Computed values

Crystal, Space group, Functional, net magnetic moment μ [μB/atom]
La₂Pd₂O₇, Fd-3m, r2SCAN+rVV10, 0.00
Sr₂CdO₂I₂, C2/m, HSEsol, 0.00
BaTe₃O₈, C2/c, HSE06 hybrid DFT, 0.00
Hf₅BN₄, Cmcm, r2SCAN meta-GGA, 0.00
CaAgInSe₃, Cm, r2SCAN+rVV10, 0.00
Ta₂Ge, Pnma, r2SCAN+rVV10, 0.00
SrCd₄O₅, I4/m, r2SCAN meta-GGA, 0.00
patronite VS4, C2/c, r2SCAN+rVV10, 0.00